Computed values

* CsCl-type LiAg (Pm-3m), (110) surface, 11.1 Å film: r2SCAN meta-GGA vacuum work function 3.4 eV
* CoNiB (010) (Ima2), 4.9 Å thick film: DFT (PBEsol) vacuum work function 4.4 eV
* NbAsP (100) (C2/m), 7.9 Å thick film: r2SCAN meta-GGA vacuum work function 3.8 eV
* Nb₂V₂CN₃ (010) (Cm), 6.1 Å thick film: DFT (PBE) vacuum work function 3.8 eV
* MnFePtNi (112̄0) (R3m), 4.0 Å thick film: DFT (PBEsol) (remark: not the ground state) vacuum work function 4.6 eV
* beta-FeB (001) (Pnma), 4.0 Å thick film: DFT (PBE) vacuum work function 4.7 eV [experimental value: FeB (Pnma): work function 3.6 eV]
* Mo₃WTe₈, 2D sheet: DFT (PBEsol) vacuum work function 4.5 eV
* rock-salt ScSb (001), 11.8 Å thick film: RPBE vacuum work function 4.2 eV
* Co₂CSe (100) (Pmn2₁), 5.6 Å thick film: DFT (PBE) vacuum work function 5.0 eV
* Y₂Pd₂Pb (100) (P4/mbm), 7.7 Å thick film: rev-vdW-DF2 vacuum work function 3.5 eV
* Ni₂GeSi (110) (Pmm2), 6.8 Å thick film: DFT (PBEsol) vacuum work function 4.8 eV
* B20 MnSi (001), 9.0 Å thick film: DFT (PBEsol) vacuum work function 4.3 eV